First-principles data

| Formula | Symmetry | System | Functional | Mean CLTE, 300 K to 1600 K (MD, universal potential) [ppm/K] | Difference between the highest and lowest axial thermal expansion coefficients over 300–1600 K from molecular dynamics with a universal machine-learning potential [ppm/K] |
|---|---|---|---|---|---|
| Hf5NiSb3 | P63/mcm | temperature: 1600 | PET-MAD | 12.6 | 10.1 |
| monoclinic HfO₂ | C2/m | temperature: 1600 | PET-MAD | 4.9 | 3.0 |
| tetragonal CaCu₄MgO₈ | I4̄ | temperature: 1600 | PET-MAD | 15.1 | 12.9 |